First-principles data

- (110) AuCuSn$_3$ surface in P$\bar{1}$, triclinic, 7.6 Å thin film: HSEsol (remark: doubtful: it includes the strain energy of another functional's geometry) surface energy 0.6 J/m2
- (110) RuPt$_5$Pd$_4$ surface in P4/mmm, tetragonal, 7.7 Å thin film: r²SCAN+SOC (remark: doubtful: it includes the strain energy of another functional's geometry) surface energy 2.1 J/m2
- MnCoPtGa in F-43m, (110) surface, 4.2 Å film: HSE06 hybrid DFT (remark: doubtful: it includes the strain energy of another functional's geometry) surface energy 1.6 J/m2
- ZrTa2Ir2Ga2 in R-3m, (10-11) surface, 3.7 Å film: r²SCAN+SOC (remark: doubtful: it includes the strain energy of another functional's geometry) surface energy 2.2 J/m2